We ran r²SCAN+rVV10 on the reaction H* + H* → H2(g) (recombinative desorption) at two neighbouring top atoms (Ga-H and Ga-H) on H-passivated GaN(0001) (75% H coverage of the top-layer atoms, lateral cell area 1.05 nm²) and found that its R(H-H) in the transition-state geometry, new bond is 0.78 angstrom, its TS bond length of the shorter of the two Ga–H bonds that are cleaved is 2.40 angstrom, its TS bond length of the longer of the two Ga–H bonds that are cleaved is 2.41 angstrom and its lower bound on the imaginary frequency of the transition state is 400 cm-1. When the aqueous oxidation of the Ge-H bond of GeH3-H by H2O2 (3 further explicit waters, etchant at 1 mol/L, one-step oxidation) is calculated with ωB97M-V/C-PCM//B3LYP-D4 (remark: this method missed its lab check; probably too high, as this functional overestimates saddles with a long O-O bond), the activation free energy ΔG‡ with respect to the isolated reactants for Ge–H/O–O cleavage and Ge–O/H–O formation with 4 H transferred at 25 °C is 176.2 kJ mol⁻¹. We ran harmonic transition-state theory on optB88-vdW//rev-vdW-DF2 on the reaction Ru(C6H6)(chd)* → Ru(cyclo[CH2CHCHCHCHCH])(C6H6)* + H* on Ru(0001) precovered with 10.1 H per nm² (1.59 nm² cell, chd: 1,3-cyclohexadiene) (remark: the same calculation in rev-vdW-DF2 missed its lab check on clean surfaces' barriers; the search may have missed a lower arrangement of the layer; any barrier to entering the layer is left out; may be too fast, as any rise to the separated fragments isn't counted) and found that its log10 of the unblocked reaction probability per gas-surface encounter at 300 °C (no blocking by the layer) is -1.3. When the reactant adduct of the vapor-phase abstraction step ZrF4 + CH3 → ZrF3 + CH3F (doublet state) is calculated with PW6B95-D3(BJ)//ωB97X-D3(BJ) (remark: not checked against measurements), the relative enthalpy at 298 K (vs. separated reactants) is -20.0 kJ mol⁻¹. When an In atom (bonded to 5 O at 2.08 to 2.19 Å) in amorphous InGaZnO_x (In/Ga/Zn molar ratio 10/1/1) (defect-free, melt-quenched sample 1) is calculated with LAK on r²SCAN geometries (remark: such values missed their lab check, which had only other elements; a learned potential made the glass), the QCC C_Q for In-115 is 175 MHz. We ran transition-state theory on optB88-vdW//r²SCAN+rVV10 on bis(ethylbenzene)molybdenum adsorbed on a full inhibitor layer of trimethoxy(propyl)silane (bound by Si(nPr)(OMe)3 + H* → SiC5H13O2* + CH4O; 2.8 per nm²) on amorphous SiO2 with 4.1 OH per nm² (1.45 nm² cell) (remark: not checked against measurements; one patch of a glass that a learned potential made; the slab has a lower form; with estimated vibrations) and found that its Arrhenius activation energy of molecular desorption at 250 °C is 0.85 eV, its log10 of the molecular desorption rate constant in s⁻¹ at 150 °C is 8.3, its log10 of the molecular desorption rate constant in s⁻¹ at 250 °C is 10.3 and its log10 of the molecular desorption rate constant in s⁻¹ at 350 °C is 11.6. We ran harmonic transition-state theory on r²SCAN+rVV10//rev-vdW-DF2 on the dissociation of adsorbed AlClI2 into adsorbed AlI2 and Cl on the Al/Co-terminated CoAl(110) surface (remark: the same calculation in rev-vdW-DF2 missed its lab check on barriers; an adsorbate has partly split; the slab's lower magnetic state isn't used) and found that its log10(k_f/s⁻¹) at 200 °C is 1.0, its log10(k_f/s⁻¹) at 300 °C is 3.1 and its log10(k_f/s⁻¹) at 400 °C is 4.5. We ran r²SCAN with semicore states on an O atom (bonded to 1 In, 1 Ga and 1 Zn at 1.85 to 2.19 Å) in a-InGaZnO4 (cooling rate 3 K/ps) (defect-free, melt-quenched sample 8) (remark: such values missed their lab check; a learned potential made the glass) and found that its oxygen-17 quadrupolar coupling C_Q is 5.49 MHz.